Simulation summary

Q: What does GGA-PBEsol give for β-MoSi₂ (+2.4% (0001) biaxial strain)?
A: The strain energy E_s is 19.00 meV per atom and the average in-plane stress (tensile positive) is 9.198 GPa.

Q: What does GGA-PBE give for InBN₂ (P-4m2) (+1.5% axial strain in the [110] direction)?
A: The strain energy E_s is 1.526 meV per atom and the axial stress under uniaxial loading (tensile positive) is 3.146 GPa.